Simulation summary

[DFT (r2SCAN)] YPd5Al2 (I4/mmm), r2SCAN structure: a-axis ρ₀λ figure of merit in the constant-mean-free-path approximation = 17.3 ×10⁻¹⁶ Ω m², ρλ along the c axis at constant λ = 35.3 ×10⁻¹⁶ Ω m², product of bulk resistivity and electron mean free path ρ_0λ (constant λ, conductivity averaged over directions) = 20.8 ×10⁻¹⁶ Ω m²
[DFT (r2SCAN)] indium zinc oxide (amorphous, 1 In per 3 Zn), In atom (neighbours O at 2.06, 2.20, 2.20, 2.22 and 2.24 Å; nearest metal Zn at 3.39 Å; 5.4 Å from the defect) at an O vacancy (charge +1; the missing O was bonded to 1 In and 3 Zn; nearest metals In at 1.9 Å, Zn at 2.2 Å, Zn at 2.5 Å, Zn at 2.5 Å and In at 3.3 Å) (remark: not checked against measurements; a learned potential made the glass; it may ionize in a larger cell; this method's Ga and In couplings were 30 to 70% too small in two measured radicals; the isotropic part lacks core polarization; this form is never the stable one in HSE06): ¹¹⁵In isotropic hyperfine coupling constant = 130 MHz, smallest-magnitude eigenvalue of the In-115 hyperfine matrix = 129 MHz, ¹¹⁵In HFCC (intermediate-magnitude principal component) = 130 MHz, largest-magnitude eigenvalue of the In-115 hyperfine matrix = 130 MHz
[rev-vdW-DF2] scission of chemisorbed SiH2I into adsorbed SiH2 and adsorbed I on CsCl-type RuSi(110) with Ru/Si termination (remark: not checked against measurements): Δ_rE for separately adsorbed species = -0.11 eV
[DD-PBE0 on HSE06 geometries] diamond cubic Si (Fd-3m), pair made of an Al substitutional and an Al substitutional (Al_Si–Al_Si), charge -1, spin 1/2, about D3d symmetry, nucleus: Si with 4 Si at 2.35 to 2.36 Å, 5.86 Å from the atom with the most spin, mean of 6 alike: Voronoi atomic spin population ρ = 0.011 electrons
[transition-state theory on rev-vdW-DF2 with r2SCAN+rVV10's prefactor] a single Mo adatom on bare TiN(100) (remark: the same calculation in r2SCAN+rVV10 missed its lab check on barriers; functionals disagree on its spin): single-path hopping rate in the most favourable direction at 25 °C = 1.9e+06 s⁻¹, single-path hopping rate in the most favourable direction at 100 °C = 3e+07 s⁻¹, single-path hopping rate in the most favourable direction at 250 °C = 6.6e+08 s⁻¹, single-path hopping rate in the most favourable direction at 400 °C = 3.7e+09 s⁻¹
[r2SCAN+rVV10//rev-vdW-DF2] ring-opening step cyclo[CCCH(O)CHCHCH]* -> CHCHCHCCCHO* on the Ru(10-11) surface (remark: not checked against measurements): Δ_rE for separately adsorbed species = -0.77 eV
[transition-state theory on rev-vdW-DF2//r2SCAN+rVV10] amorphous Si3N4 with 4.3 NH2 and 4.3 NH per nm², carrying the product of Ru(dmbd)(CO)3 → Ru(dmbd)(CO)2* + CO, reaction Ru(dmbd)(CO)2* + H2 → Ru(dmbd)(CO)2(H2) (which leaves the surface), 1.16 nm² cell, gas at 10 Pa (remark: not checked against measurements; its edge-sharing tetrahedra may be unusually reactive; one patch of a glass that a learned potential made; the slab has a lower form): Arrhenius E_a of the reaction from the adsorbed state at 250 °C = 1.05 eV, log10 of the rate constant from the adsorbed state in s⁻¹ at 250 °C = 3.0, common logarithm of the rate coefficient for the reverse process (per second) at 250 °C = 8.7, decadic logarithm of the reaction probability per incident molecule at 250 °C = -10.2
[hybrid DFT (HSE06)] K3Au5In (Imma), r2SCAN-relaxed structure, a < c < b: v_F (Fermi-surface average) = 5.86 ×10⁵ m/s